Simulation summary

compound & symmetry & case & theory & remark & formation energy [eV] \\
\hline
Li2MnF5 & C2/c & neutral F vacancy defect (Vac(F)) (next to 2 Li and 1 Mn), 32-atom supercell, referenced to the pure elements & r2SCAN+rVV10 & - & 4.30 \\
Sc4TeSe3 & Pmmm & neutral Sc vacancy (site 1 of 3), 32-atom cell, from the pure elements & PET-OMat-S (machine-learned potential) & - & -0.08 \\
Rb2NaLiTe2 & P-4m2 & neutral antisite Na on the Li sublattice (Na(Li)), 24-atom supercell, referenced to the pure elements & DFT-HSE06 & doubtful: it includes the strain energy of another functional's geometry & 0.11 \\
Ba2Rh5Ge4 & Fmmm & neutral N in an interstitial position (N(i)), 33-atom supercell, referenced to the pure elements & revTPSS & doubtful: it includes the strain energy of another functional's geometry & 0.61 \\
ZrSHCl & R3m & neutral S vacancy defect (Vac(S)), 28-atom supercell, referenced to the pure elements & HSE06+D3(BJ) & doubtful: it includes the strain energy of another functional's geometry & 3.95 \\
In2Ga2P3As & P1 & neutral antisite In on the Ga sublattice (In(Ga)) (site 4 of 4), 32-atom supercell, referenced to the pure elements & DFT-HSE06 & doubtful: it includes the strain energy of another functional's geometry & 0.35 \\
Pb5Sn3S8 & Pmm2 & neutral S vacancy defect (Vac(S)) (site 2 of 6), 32-atom supercell, referenced to the pure elements & DFT-r2SCAN & - & 1.94 \\
RbLiCl2 & P4/nmm & neutral Li self-interstitial (Li(i)), 32-atom supercell, referenced to the pure elements & r2SCAN+rVV10 & doubtful: it includes the strain energy of another functional's geometry & 1.86 \\